{"compound": "RbYO2 (rubidium yttrium oxide)", "space_group": "R-3m, rhombohedral", "method": "DD-r2SCANH with spin-orbit coupling", "computed VBM–CBM gap [eV]": 6.55}
{"compound": "B2BaBe2O6", "space_group": "C2/m, monoclinic", "method": "AFQMC on cohesion (with the RPA's size correction)", "auxiliary-field QMC cohesive energy E_coh [eV per atom]": 6.40, "ratio of the correlation contribution to the total cohesive energy [%]": 26}
{"compound": "PbSc2O4", "space_group": "Pmmn", "method": "r2SCAN+rVV10", "heat of formation [eV per atom]": -3.01}
{"compound": "BaAu2Se2", "space_group": "C2/m", "method": "r2SCAN meta-GGA", "crystallographic density Dx [g cm⁻³]": 8.20}
{"compound": "GdCoP (gadolinium cobalt phosphide)", "space_group": "I4_1md, tetragonal", "method": "r2SCAN meta-GGA", "largest site-resolved magnetic moment [μB]": 7.08, "magnetization [T]": 1.41, "absolute spin polarisation at the Fermi level [%]": 49, "energy change from FM to the most stable non-FM ordering [meV per magnetic atom]": -27}
{"compound": "Ge2K2O3", "space_group": "I2_13, cubic", "system": "start: HSE06", "method": "G0W0@HSE06", "minimum direct G0W0 band gap (HSE06 starting point) [eV]": 3.71, "smallest vertical gap relative to the band gap Eg, both from HSE06-based G₀W₀ [eV]": 0.05}
{"compound": "Br6GeHf", "space_group": "P312, trigonal", "method": "HSE06+D3", "computed minimum direct band gap [eV]": 3.60, "crystallographic density Dx [g cm⁻³]": 5.00, "signed distance to the hull of all other phases (positive above) [meV/atom]": -26}
{"compound": "Rb3Sc2CrO6 (rubidium scandium chromium oxide)", "space_group": "C2/m, monoclinic", "system": "compare: mixture", "method": "PBEsol against the same mixture", "energy above the competing phase assemblage at the GGA-PBEsol level [meV/atom]": 59}
{"compound": "Ba2CrF6 (barium chromium fluoride)", "space_group": "Pmmm, orthorhombic", "method": "r2SCAN+U", "cell volume per atom [A^3/atom]": 21.8}
{"compound": "MnO5PTi", "space_group": "C2/c, monoclinic", "method": "r2SCAN meta-GGA", "magnetization M [μB per atom]": 0.00}
{"compound": "AsGe3RbS5", "space_group": "P1, triclinic", "method": "HSE06 hybrid DFT", "computed minimum direct band gap [eV]": 2.13}
{"compound": "Ba2EuTaO6 (barium europium tantalum oxide)", "space_group": "R-3, rhombohedral", "method": "DFT (PBEsol)", "PBEsol Eg of the non-f bands at the Hubbard-I valence [eV]": 3.6}
{"compound": "Cs2GeSi", "space_group": "C2/c", "method": "HSE06 hybrid DFT", "computed VBM–CBM gap [eV]": 1.92}
{"compound": "KHgCl3 (potassium mercury chloride)", "space_group": "P4/mmm, tetragonal", "method": "r2SCAN meta-GGA", "ε_elec from r2SCAN": 3.58}
{"compound": "Ca2ClCuO2", "space_group": "R-3m, rhombohedral", "method": "r2SCAN meta-GGA", "cell volume per atom [A^3/atom]": 18.0}
{"compound": "TaBO4", "space_group": "I41/amd", "method": "r2SCAN meta-GGA", "crystallographic density Dx [g cm⁻³]": 8.00, "signed distance to the hull of all other phases (positive above) [meV/atom]": -68, "cohesive energy Ec [eV per atom]": 7.18, "measured": "density 7.86 g/cm³ (behierite)"}